Calculated properties

* GaN/Al0.5Ga0.5N on ZnO(10−10): HSE06+SOC CBM of Al<sub>0.5</sub>Ga<sub>0.5</sub>N relative to GaN 0.476 eV, calculated E<sub>g</sub>(GaN) 3.047 eV, calculated E<sub>g</sub>(Al<sub>0.5</sub>Ga<sub>0.5</sub>N) 3.785 eV
* Sr0.5Pb0.5HfO3/PbHf0.75Ti0.25O3 on PbHf0.75Ti0.25O3(001): a dielectric-dependent hybrid+SOC (remark: this method failed a lab check: barrier for electrons) CBM of PbHf<sub>0.75</sub>Ti<sub>0.25</sub>O<sub>3</sub> relative to Sr<sub>0.5</sub>Pb<sub>0.5</sub>HfO<sub>3</sub> -0.857 eV
* InAs/In<sub>0.8125</sub>Al<sub>0.1875</sub>As<sub>0.9375</sub>Sb<sub>0.0625</sub> interface, strained to GaSb (001): HSE06+SOC CBM of In<sub>0.8125</sub>Al<sub>0.1875</sub>As<sub>0.9375</sub>Sb<sub>0.0625</sub> relative to InAs 0.240 eV, VBM of InAs relative to In<sub>0.8125</sub>Al<sub>0.1875</sub>As<sub>0.9375</sub>Sb<sub>0.0625</sub> 0.013 eV, calculated E<sub>g</sub>(InAs) 0.263 eV, calculated E<sub>g</sub>(In<sub>0.8125</sub>Al<sub>0.1875</sub>As<sub>0.9375</sub>Sb<sub>0.0625</sub>) 0.515 eV
* In0.5Ga0.5As0.5625P0.4375/In0.25Al0.125Ga0.625As0.9375P0.0625 on Al0.375Ga0.625As(001): HSE06+SOC CBM of In<sub>0.25</sub>Al<sub>0.125</sub>Ga<sub>0.625</sub>As<sub>0.9375</sub>P<sub>0.0625</sub> relative to In<sub>0.5</sub>Ga<sub>0.5</sub>As<sub>0.5625</sub>P<sub>0.4375</sub> 0.038 eV, VBM of In<sub>0.5</sub>Ga<sub>0.5</sub>As<sub>0.5625</sub>P<sub>0.4375</sub> relative to In<sub>0.25</sub>Al<sub>0.125</sub>Ga<sub>0.625</sub>As<sub>0.9375</sub>P<sub>0.0625</sub> -0.077 eV, calculated E<sub>g</sub>(In<sub>0.5</sub>Ga<sub>0.5</sub>As<sub>0.5625</sub>P<sub>0.4375</sub>) 1.260 eV, calculated E<sub>g</sub>(In<sub>0.25</sub>Al<sub>0.125</sub>Ga<sub>0.625</sub>As<sub>0.9375</sub>P<sub>0.0625</sub>) 1.221 eV
* InAs/Al0.3125Ga0.6875As0.0625Sb0.9375 on InAs(001): HSE06+SOC CBM of Al<sub>0.3125</sub>Ga<sub>0.6875</sub>As<sub>0.0625</sub>Sb<sub>0.9375</sub> relative to InAs 1.122 eV, VBM of InAs relative to Al<sub>0.3125</sub>Ga<sub>0.6875</sub>As<sub>0.0625</sub>Sb<sub>0.9375</sub> -0.447 eV, calculated E<sub>g</sub>(InAs) 0.300 eV, calculated E<sub>g</sub>(Al<sub>0.3125</sub>Ga<sub>0.6875</sub>As<sub>0.0625</sub>Sb<sub>0.9375</sub>) 0.975 eV
* Sn<sub>0.0625</sub>Ge<sub>0.9375</sub>/Ga<sub>0.875</sub>In<sub>0.125</sub>As interface, strained to Ge (110): HSE06+SOC (remark: this method failed a lab check: barrier for electrons) CBM of Ga0.875In0.125As relative to Sn0.0625Ge0.9375 -0.011 eV
* Ga0.375Al0.625N/Al0.9375In0.0625N interface, strained to Al0.9375In0.0625N (0001): HSE06+SOC CBM of Al0.9375In0.0625N relative to Ga0.375Al0.625N 0.195 eV, calculated E<sub>g</sub>(Ga0.375Al0.625N) 4.623 eV, calculated E<sub>g</sub>(Al0.9375In0.0625N) 4.946 eV
* In<sub>0.25</sub>Al<sub>0.5625</sub>Ga<sub>0.1875</sub>Sb/In<sub>0.75</sub>Ga<sub>0.25</sub>As<sub>0.4375</sub>Sb<sub>0.5625</sub> interface, strained to InP<sub>0.5</sub>Sb<sub>0.5</sub> (110): HSE06+SOC CBM of In<sub>0.75</sub>Ga<sub>0.25</sub>As<sub>0.4375</sub>Sb<sub>0.5625</sub> relative to In<sub>0.25</sub>Al<sub>0.5625</sub>Ga<sub>0.1875</sub>Sb -1.036 eV, VBM of In<sub>0.25</sub>Al<sub>0.5625</sub>Ga<sub>0.1875</sub>Sb relative to In<sub>0.75</sub>Ga<sub>0.25</sub>As<sub>0.4375</sub>Sb<sub>0.5625</sub> -0.017 eV, calculated E<sub>g</sub>(In<sub>0.25</sub>Al<sub>0.5625</sub>Ga<sub>0.1875</sub>Sb) 1.172 eV, calculated E<sub>g</sub>(In<sub>0.75</sub>Ga<sub>0.25</sub>As<sub>0.4375</sub>Sb<sub>0.5625</sub>) 0.118 eV
* Cd0.4375Zn0.5625Se/CdS interface, strained to Cd0.4375Zn0.5625Se (001): HSE06+SOC CBM of CdS relative to Cd0.4375Zn0.5625Se -0.257 eV, VBM of Cd0.4375Zn0.5625Se relative to CdS 0.566 eV, calculated E<sub>g</sub>(Cd0.4375Zn0.5625Se) 1.802 eV, calculated E<sub>g</sub>(CdS) 2.111 eV
* Cd0.3125Mg0.6875S0.625Te0.375/Zn0.4375Hg0.5625Se interface, strained to Zn0.4375Hg0.5625Se (001): HSE06+SOC CBM of Zn0.4375Hg0.5625Se relative to Cd0.3125Mg0.6875S0.625Te0.375 -1.334 eV, VBM of Cd0.3125Mg0.6875S0.625Te0.375 relative to Zn0.4375Hg0.5625Se -0.183 eV, calculated E<sub>g</sub>(Cd<sub>0.3125</sub>Mg<sub>0.6875</sub>S<sub>0.625</sub>Te<sub>0.375</sub>) 2.209 eV, calculated E<sub>g</sub>(Zn0.4375Hg0.5625Se) 0.692 eV
* BiScO<sub>3</sub>/KNb<sub>0.75</sub>Ta<sub>0.25</sub>O<sub>3</sub> interface, strained to BaTiO<sub>3</sub> (001): a dielectric-dependent hybrid+SOC (remark: this method failed a lab check: barrier for electrons) CBM of KNb0.75Ta0.25O3 relative to BiScO3 -1.204 eV
* In<sub>0.625</sub>Ga<sub>0.375</sub>As<sub>0.875</sub>Sb<sub>0.125</sub>/Al<sub>0.1875</sub>Ga<sub>0.8125</sub>As<sub>0.625</sub>Sb<sub>0.375</sub> interface, strained to InP (001): HSE06+SOC CBM of Al<sub>0.1875</sub>Ga<sub>0.8125</sub>As<sub>0.625</sub>Sb<sub>0.375</sub> relative to In<sub>0.625</sub>Ga<sub>0.375</sub>As<sub>0.875</sub>Sb<sub>0.125</sub> 0.584 eV, VBM of In<sub>0.625</sub>Ga<sub>0.375</sub>As<sub>0.875</sub>Sb<sub>0.125</sub> relative to Al<sub>0.1875</sub>Ga<sub>0.8125</sub>As<sub>0.625</sub>Sb<sub>0.375</sub> -0.038 eV, calculated E<sub>g</sub>(In<sub>0.625</sub>Ga<sub>0.375</sub>As<sub>0.875</sub>Sb<sub>0.125</sub>) 0.347 eV, calculated E<sub>g</sub>(Al<sub>0.1875</sub>Ga<sub>0.8125</sub>As<sub>0.625</sub>Sb<sub>0.375</sub>) 0.893 eV
* Al<sub>0.3125</sub>Ga<sub>0.6875</sub>As<sub>0.625</sub>P<sub>0.375</sub>/AlP interface, strained to GaAs (110): HSE06+SOC CBM of AlP relative to Al<sub>0.3125</sub>Ga<sub>0.6875</sub>As<sub>0.625</sub>P<sub>0.375</sub> -0.519 eV, VBM of Al<sub>0.3125</sub>Ga<sub>0.6875</sub>As<sub>0.625</sub>P<sub>0.375</sub> relative to AlP 0.622 eV, calculated E<sub>g</sub>(Al<sub>0.3125</sub>Ga<sub>0.6875</sub>As<sub>0.625</sub>P<sub>0.375</sub>) 1.946 eV, calculated E<sub>g</sub>(AlP) 2.049 eV
* Ge0.25Si0.75/Ge0.0625Si0.9375 interface, strained to Ge0.0625Si0.9375 (001): HSE06+SOC CBM of Ge0.0625Si0.9375 relative to Ge0.25Si0.75 -0.068 eV, VBM of Ge0.25Si0.75 relative to Ge0.0625Si0.9375 0.198 eV, calculated E<sub>g</sub>(Ge0.25Si0.75) 0.964 eV, calculated E<sub>g</sub>(Ge0.0625Si0.9375) 1.094 eV
* KTaO3/KTa0.75Nb0.25O3 on KTaO3(001): a dielectric-dependent hybrid+SOC (remark: this method failed a lab check: barrier for electrons) CBM of KTa<sub>0.75</sub>Nb<sub>0.25</sub>O<sub>3</sub> relative to KTaO<sub>3</sub> -0.269 eV
* GaAs/Ga0.1875Al0.8125As interface, strained to Ga0.1875Al0.8125As (001): HSE06+SOC CBM of Ga0.1875Al0.8125As relative to GaAs 0.217 eV, VBM of GaAs relative to Ga0.1875Al0.8125As 0.489 eV, calculated E<sub>g</sub>(GaAs) 1.276 eV, calculated E<sub>g</sub>(Ga0.1875Al0.8125As) 1.983 eV
* Al<sub>0.125</sub>Ga<sub>0.875</sub>As<sub>0.0625</sub>Sb<sub>0.9375</sub>/AlSb interface, strained to GaSb (110): HSE06+SOC CBM of AlSb relative to Al<sub>0.125</sub>Ga<sub>0.875</sub>As<sub>0.0625</sub>Sb<sub>0.9375</sub> 0.450 eV, VBM of Al<sub>0.125</sub>Ga<sub>0.875</sub>As<sub>0.0625</sub>Sb<sub>0.9375</sub> relative to AlSb 0.345 eV, calculated E<sub>g</sub>(Al<sub>0.125</sub>Ga<sub>0.875</sub>As<sub>0.0625</sub>Sb<sub>0.9375</sub>) 0.638 eV, calculated E<sub>g</sub>(AlSb) 1.433 eV
* Ga0.375Al0.625As/GaAs interface, strained to Ga0.375Al0.625As (001): HSE06+SOC CBM of GaAs relative to Ga0.375Al0.625As -0.313 eV, VBM of Ga0.375Al0.625As relative to GaAs -0.373 eV, calculated E<sub>g</sub>(Ga0.375Al0.625As) 1.969 eV, calculated E<sub>g</sub>(GaAs) 1.283 eV
* In<sub>0.375</sub>Ga<sub>0.625</sub>As<sub>0.75</sub>P<sub>0.25</sub>/InP interface, strained to In<sub>0.25</sub>Ga<sub>0.75</sub>As (001): HSE06+SOC CBM of InP relative to In<sub>0.375</sub>Ga<sub>0.625</sub>As<sub>0.75</sub>P<sub>0.25</sub> 0.088 eV, VBM of In<sub>0.375</sub>Ga<sub>0.625</sub>As<sub>0.75</sub>P<sub>0.25</sub> relative to InP 0.293 eV, calculated E<sub>g</sub>(In<sub>0.375</sub>Ga<sub>0.625</sub>As<sub>0.75</sub>P<sub>0.25</sub>) 1.031 eV, calculated E<sub>g</sub>(InP) 1.413 eV
* ZnSe<sub>0.5625</sub>S<sub>0.4375</sub>/ZnSe interface, strained to ZnSe (001): HSE06+SOC CBM of ZnSe relative to ZnSe0.5625S0.4375 -0.063 eV, VBM of ZnSe0.5625S0.4375 relative to ZnSe -0.162 eV, calculated E<sub>g</sub>(ZnSe0.5625S0.4375) 2.549 eV, calculated E<sub>g</sub>(ZnSe) 2.323 eV
* β-AlGaO<sub>3</sub>/β-Al<sub>0.5</sub>In<sub>0.25</sub>Ga<sub>1.25</sub>O<sub>3</sub> interface, strained to β-Al<sub>0.5</sub>In<sub>0.25</sub>Ga<sub>1.25</sub>O<sub>3</sub> (010): a dielectric-dependent hybrid+SOC CBM of β-Al<sub>0.5</sub>In<sub>0.25</sub>Ga<sub>1.25</sub>O<sub>3</sub> relative to β-AlGaO<sub>3</sub> -0.832 eV, calculated E<sub>g</sub>(β-AlGaO<sub>3</sub>) 6.057 eV, calculated E<sub>g</sub>(β-Al<sub>0.5</sub>In<sub>0.25</sub>Ga<sub>1.25</sub>O<sub>3</sub>) 5.135 eV
* Al0.1875Ga0.8125As0.125Sb0.875/GaAs0.0625Sb0.9375 on InAs(001): HSE06+SOC CBM of GaAs<sub>0.0625</sub>Sb<sub>0.9375</sub> relative to Al<sub>0.1875</sub>Ga<sub>0.8125</sub>As<sub>0.125</sub>Sb<sub>0.875</sub> -0.089 eV, VBM of Al<sub>0.1875</sub>Ga<sub>0.8125</sub>As<sub>0.125</sub>Sb<sub>0.875</sub> relative to GaAs<sub>0.0625</sub>Sb<sub>0.9375</sub> -0.100 eV, calculated E<sub>g</sub>(Al<sub>0.1875</sub>Ga<sub>0.8125</sub>As<sub>0.125</sub>Sb<sub>0.875</sub>) 0.737 eV, calculated E<sub>g</sub>(GaAs<sub>0.0625</sub>Sb<sub>0.9375</sub>) 0.548 eV
* Al<sub>0.8125</sub>In<sub>0.1875</sub>Sb/Ga<sub>0.3125</sub>Al<sub>0.6875</sub>Sb interface, strained to GaSb (001): HSE06+SOC CBM of Ga0.3125Al0.6875Sb relative to Al0.8125In0.1875Sb 0.031 eV, VBM of Al0.8125In0.1875Sb relative to Ga0.3125Al0.6875Sb -0.003 eV, calculated E<sub>g</sub>(Al0.8125In0.1875Sb) 1.307 eV, calculated E<sub>g</sub>(Ga0.3125Al0.6875Sb) 1.335 eV
* Si<sub>0.8125</sub>Ge<sub>0.0625</sub>Sn<sub>0.125</sub>/Sn<sub>0.03125</sub>Ge<sub>0.96875</sub> interface, strained to Si<sub>0.25</sub>Ge<sub>0.75</sub> (001): HSE06+SOC CBM of Sn0.03125Ge0.96875 relative to Si0.8125Ge0.0625Sn0.125 0.335 eV, VBM of Si0.8125Ge0.0625Sn0.125 relative to Sn0.03125Ge0.96875 -0.523 eV, calculated E<sub>g</sub>(Si<sub>0.8125</sub>Ge<sub>0.0625</sub>Sn<sub>0.125</sub>) 0.779 eV, calculated E<sub>g</sub>(Sn0.03125Ge0.96875) 0.591 eV
* GaAs/Al<sub>0.125</sub>Ga<sub>0.875</sub>As<sub>0.9375</sub>P<sub>0.0625</sub> interface, strained to GaAs (001): HSE06+SOC CBM of Al<sub>0.125</sub>Ga<sub>0.875</sub>As<sub>0.9375</sub>P<sub>0.0625</sub> relative to GaAs 0.095 eV, VBM of GaAs relative to Al<sub>0.125</sub>Ga<sub>0.875</sub>As<sub>0.9375</sub>P<sub>0.0625</sub> 0.092 eV, calculated E<sub>g</sub>(GaAs) 1.304 eV, calculated E<sub>g</sub>(Al<sub>0.125</sub>Ga<sub>0.875</sub>As<sub>0.9375</sub>P<sub>0.0625</sub>) 1.491 eV
* In0.6875Ga0.3125As/InAs0.1875P0.8125 on InP(001): HSE06+SOC CBM of InAs<sub>0.1875</sub>P<sub>0.8125</sub> relative to In<sub>0.6875</sub>Ga<sub>0.3125</sub>As 0.322 eV, VBM of In<sub>0.6875</sub>Ga<sub>0.3125</sub>As relative to InAs<sub>0.1875</sub>P<sub>0.8125</sub> 0.367 eV, calculated E<sub>g</sub>(In<sub>0.6875</sub>Ga<sub>0.3125</sub>As) 0.477 eV, calculated E<sub>g</sub>(InAs<sub>0.1875</sub>P<sub>0.8125</sub>) 1.166 eV
* KNbO<sub>3</sub>/CaTiO<sub>3</sub> interface, strained to LaAl<sub>0.75</sub>Lu<sub>0.25</sub>O<sub>3</sub> (001): a dielectric-dependent hybrid+SOC (remark: this method failed a lab check: barrier for electrons) CBM of CaTiO<sub>3</sub> relative to KNbO<sub>3</sub> 0.872 eV
* ZnS<sub>0.3125</sub>Se<sub>0.5625</sub>Te<sub>0.125</sub>/Mg<sub>0.75</sub>Cd<sub>0.25</sub>S interface, strained to GaAs (001): HSE06+SOC CBM of Mg0.75Cd0.25S relative to ZnS0.3125Se0.5625Te0.125 0.096 eV, VBM of ZnS0.3125Se0.5625Te0.125 relative to Mg0.75Cd0.25S 1.467 eV, calculated E<sub>g</sub>(ZnS<sub>0.3125</sub>Se<sub>0.5625</sub>Te<sub>0.125</sub>) 2.142 eV, calculated E<sub>g</sub>(Mg0.75Cd0.25S) 3.705 eV
* InAs/InSb<sub>0.25</sub>P<sub>0.75</sub> interface, strained to Al<sub>0.5</sub>Ga<sub>0.5</sub>Sb (001): HSE06+SOC CBM of InSb0.25P0.75 relative to InAs 0.393 eV, VBM of InAs relative to InSb0.25P0.75 -0.037 eV, calculated E<sub>g</sub>(InAs) 0.221 eV, calculated E<sub>g</sub>(InSb0.25P0.75) 0.577 eV
* MgS/Ga<sub>0.8125</sub>Al<sub>0.1875</sub>As interface, strained to GaAs (110): HSE06+SOC (remark: this method failed a lab check: barrier for electrons) CBM of Ga0.8125Al0.1875As relative to MgS -0.337 eV
* In0.5Al0.5P/In0.25Ga0.75P on GaAs(001): HSE06+SOC CBM of In<sub>0.25</sub>Ga<sub>0.75</sub>P relative to In<sub>0.5</sub>Al<sub>0.5</sub>P 0.089 eV, VBM of In<sub>0.5</sub>Al<sub>0.5</sub>P relative to In<sub>0.25</sub>Ga<sub>0.75</sub>P -0.369 eV, calculated E<sub>g</sub>(In<sub>0.5</sub>Al<sub>0.5</sub>P) 2.199 eV, calculated E<sub>g</sub>(In<sub>0.25</sub>Ga<sub>0.75</sub>P) 1.919 eV
* In<sub>0.4375</sub>Al<sub>0.1875</sub>Ga<sub>0.375</sub>P/GaAs interface, strained to GaAs (001): HSE06+SOC CBM of GaAs relative to In<sub>0.4375</sub>Al<sub>0.1875</sub>Ga<sub>0.375</sub>P -0.304 eV, VBM of In<sub>0.4375</sub>Al<sub>0.1875</sub>Ga<sub>0.375</sub>P relative to GaAs -0.569 eV, calculated E<sub>g</sub>(In<sub>0.4375</sub>Al<sub>0.1875</sub>Ga<sub>0.375</sub>P) 2.177 eV, calculated E<sub>g</sub>(GaAs) 1.304 eV